* non-crystalline In-Ga oxide of metal composition In:Ga = 1:5, O atom (neighbours Ga at 1.88 Å (which has 4 O), Ga at 2.00 Å (4 O), Ga at 2.01 Å (4 O); 1.76 Å from the defect) at an O vacancy holding one H (charge 0; as H on metal; the missing O was bonded to 3 Ga; nearest metals Ga at 1.7 Å, Ga at 1.9 Å, Ga at 2.2 Å, In at 3.1 Å and Ga at 3.4 Å): HSE06 on r2SCAN geometries (remark: not checked against measurements; a learned potential made the glass; this form is never the stable one in HSE06) ¹⁷O isotropic hyperfine coupling constant -105 MHz, ¹⁷O hyperfine coupling Axx (smallest-magnitude principal value) -91.0 MHz, ¹⁷O hyperfine coupling Ayy (intermediate-magnitude principal value) -92.0 MHz, oxygen-17 principal hyperfine parameter A of largest magnitude -131 MHz
* amorphous indium gallium zinc oxide with an atomic ratio of In:Ga:Zn = 5:1:6, O atom (neighbours Zn at 1.90 Å (which has 4 O), In at 2.05 Å (5 O), In at 2.14 Å (6 O); 2.43 Å from the defect) at an O vacancy holding two H (charge +1; as two H on metals; the missing O was bonded to 2 In and 1 Ga; nearest metals Ga at 1.7 Å, In at 2.1 Å, Zn at 3.1 Å, In at 3.3 Å and Zn at 3.3 Å): r2SCAN meta-GGA (remark: a learned potential made the glass; the structure isn't a minimum in HSE06; this form is never the stable one in HSE06) ¹⁷O isotropic hyperfine coupling constant -40.1 MHz, ¹⁷O hyperfine coupling Axx (smallest-magnitude principal value) -15.7 MHz, ¹⁷O hyperfine coupling Ayy (intermediate-magnitude principal value) -15.8 MHz, oxygen-17 principal hyperfine parameter A of largest magnitude -88.8 MHz